A (10-11)-oriented surface of ScRh3Si7 (scandium rhodium silicide) (space group R-3c) (top layer Si, then RhSi and Sc) was studied in r2SCAN meta-GGA, where its WF equals 4.38 eV.
NbSe2ICl (space group P-1) was studied in HSE06 hybrid DFT, where its calculated electronic band gap of a single layer equals 1.94 eV.
Within r2SCAN with HSE06 band edges, nitrogen substituting for oxygen (NO) in Ra2In2O5 (radium indium oxide) (space group Ima2) (Wyckoff position 4b at (0.25, 0.65, 0.34)) is found to have a trap level Et − Ev (0/−) of 1.68 eV and a trap depth Ec − Et (0/−) of 0.21 eV.
Within r2SCAN meta-GGA, nitrogen substituting for oxygen paired with chlorine substituting for oxygen (NO–ClO) in β-gallia (space group C2/m) (remark: Cl_O–N_O(+4) may not be converged) is found to have a complex binding energy (positive = bound) for (Cl_O-N_O)^•••• from Cl_O^• + N_O^••• of -1.59 eV.
Molybdenum substituting for tantalum (MoTa) in TaI2Cl3 (space group P-1) was studied in r2SCAN+rVV10 with HSE06 band edges, where its trap level Et − Ev (+/0) equals 0.48 eV, its trap depth Ec − Et (+/0) equals 1.96 eV, its trap level Et − Ev (0/−) equals 1.56 eV and its trap depth Ec − Et (0/−) equals 0.88 eV.
Au migration by the interstitial mechanism in SiGe (ordered zinc-blende, charge -1) was studied in r2SCAN meta-GGA, where its energy barrier for migration in three dimensions equals 0.65 eV.
Within r2SCAN+rVV10, a (10-14)-oriented surface of RbGdS2 (rubidium gadolinium sulfide) (space group R-3m) (top layer S, then RbGd) is found to have a surface energy of 0.51 J/m².
Within r2SCAN with HSE06 band edges, Ba on Rb's site in Rb2WO4 (space group C2/m) (site 4i at 0.01 0 0.24) (remark: further charges may be stable) is found to have an unpaired-electron count n_unp at a net charge of +1 of 0.00 and an unpaired-electron count n_unp at a net charge of 0 of 1.
Within r2SCAN+rVV10 with HSE06 band edges, a barium self-interstitial (Ba_i) in BaB2Se4 (space group Cccm) (remark: further charges may be stable) is found to have an unpaired-electron count n_unp at a net charge of +2 of 0.00 and an unpaired-electron count n_unp at a net charge of +1 of 1.
Within r2SCAN meta-GGA, a random alloy of ScPd2Sn0.75Al0.25 (space group Fm-3m) is found to have a ΔHf of -0.91 eV per atom.
A disordered solid solution of W0.733Mo0.267C (space group P-6m2) was studied in r2SCAN meta-GGA, where its mean atomic volume equals 10.4 Å3/atom.
A (1 1 2)-oriented surface of BaCuAgSb2 (barium copper silver antimonide) (space group P4/nmm) (top layer Cu, then Sb) was studied in r2SCAN+rVV10, where its surface energy equals 0.74 J/m².
Within r2SCAN meta-GGA, interstitial nitrogen diffusion in bixbyite indium sesquioxide (q = +3) is found to have a 3D migration energy barrier Em of 0.92 eV.
A (1 0 -1)-oriented surface of Mg3Hf2ZrN6 (magnesium hafnium zirconium nitride) (space group C2/m) (top layer Mg3Hf2ZrN6, then Mg3Hf2ZrN6, from the bulk band edges) was studied in HSE06 hybrid DFT, where its CBM depth below vacuum equals 2.58 eV.
Within r2SCAN with HSE06 band edges, Rh on Na's site in NaRhZrO4 (space group Imma) (remark: further charges may be stable) is found to have an unpaired-electron count n_unp at a net charge of +1 of 3, an unpaired-electron count n_unp at a net charge of 0 of 2, an unpaired-electron count n_unp at a net charge of -1 of 1, an unpaired-electron count n_unp at a net charge of -2 of 0.00 and an unpaired-electron count n_unp at a net charge of -4 of 2.
Within r2SCAN+U+rVV10, Li2WBr6 (lithium tungsten bromide) (space group R-3) is found to have a magnetization M of 0.22 Bohr magnetons per atom.
Tb on Hg's site in MgHgSi2P4 (space group I-4) (in the growth that favours it most) was studied in r2SCAN with HSE06 band edges, where its defect formation enthalpy with the Fermi energy at midgap equals 1.54 eV.
Within HSE06 hybrid DFT, the (100) surface of Ba3SrCa2Te6 (space group C2/m) (ending in Te over BaCaTe, from the bulk band edges) is found to have a CBM depth below vacuum of 2.70 eV.
A (10-10)-oriented surface of CsMnI3 (cesium manganese iodide) (space group P63/mmc) (top layer CsI, then 2 I, from the bulk band edges) was studied in HSE06 hybrid DFT, where its IP equals 5.65 eV.
Within HSE06 hybrid DFT, the (101) surface of Zn3SeS2 (space group Cc) (ending in Zn3SeS2 over Zn3SeS2, from the bulk band edges) is found to have an IP of 6.56 eV.
Within r2SCAN meta-GGA, a dilute Ta impurity in Co-Mn-Al compound Co2MnAl (space group Fm-3m) (remark: it replaces Mn) is found to have an enthalpy of solution at saturation of -0.14 eV, a solute-induced volume change of 7.3 Å³ per solute atom and an impurity moment μ_imp of -0.2 μ_B.
A (1 1 0)-oriented surface of La4Ge3 (lanthanum germanide) (space group I-43d) (top layer half a plane of La, then LaGe) was studied in r2SCAN meta-GGA, where its direction-averaged surface stress (tensile positive) equals 0.9 N/m.
Aluminum substituting for germanium (AlGe) in stannite-type Cu2HgGeS4 (defect formation energy minimized over growth conditions) was studied in r2SCAN with HSE06 band edges, where its formation energy (charge 0, Fermi level at VBM) equals 0.96 eV and its formation energy (charge -1, Fermi level at VBM) equals 0.99 eV.
Within r2SCAN+U, a (0 1 0)-oriented surface of InMoO4 (indium molybdenum oxide) (space group Cmmm) (top layer O, then InMoO2) is found to have a calculated surface electronic gap of 0.79 eV.